First-principles data

When Y3Pd2In7 (R-3m) is calculated with r2SCAN, the atomic volume is 23 A^3/atom. We ran HSE06 on CaRhO6Br (P312) (+1.2% biaxial strain in the (0001) plane) and found that its atomic volume is 12 A^3/atom. We ran PBEsol on Zn₄SrGe₃ (P4/mmm) and found that its E_f is -0.2 eV atom⁻¹. When Al₆NiCu₃Co₂ (Pm) (uniaxial strain ∥ [001]: +3%) is calculated with PBEsol, the atomic volume is 12 A^3/atom.